Compound	Space group	System	Functional	Remark	Result
Cr1 Mo1 Ta2	Fm-3m, no. 225	-	LAK	-	density of states within about 0.2 eV of the Fermi energy 0.936 states/eV per atom; mean Fermi speed 5.040 10⁵ m/s
SnSi4Ge2C	Pm	-1% biaxial strain in the (001) plane	r2SCAN+SOC	-	density of states within about 0.2 eV of the Fermi energy 0.110 states/eV per atom; ΔE vs. the undeformed cell 2.458 meV atom⁻¹; average in-plane stress (tensile positive) -2.013 GPa
Mo1 Nb5	Cmmm, no. 65	-3.6% uniaxial deformation along [010]	HSEsol	doubtful: differences from other cells or methods may come from unequal k-meshes, smearings or other settings	density of states within about 0.2 eV of the Fermi energy 0.963 states/eV per atom; ΔE vs. the undeformed cell 5.730 meV atom⁻¹; uniaxial stress σ (positive in tension) -1.853 GPa
Hf1 Sn1 Te6 Zr1	P3m1, no. 156	-	LDA (VWN)	-	density of states within about 0.2 eV of the Fermi energy 0.320 states/eV per atom
Co4 Hf1 Si4 Zr1	Cmmm, no. 65	-	mBEEF	-	density of states within about 0.2 eV of the Fermi energy 0.399 states/eV per atom
Ga2 Pd1 Sc3	P4/mmm, no. 123	-	mBEEF	-	density of states within about 0.2 eV of the Fermi energy 0.409 states/eV per atom
B4 Ga1 P4 Sb1	Imm2, no. 44	-	optPBE-vdW	-	density of states within about 0.2 eV of the Fermi energy 0.026 states/eV per atom
Co2Si	P-62m	-	rMS-RPBEl	-	density of states within about 0.2 eV of the Fermi energy 0.224 states/eV per atom; spin polarization P close to the Fermi level 7.02 %; highest spin moment of any atom 1.311 μB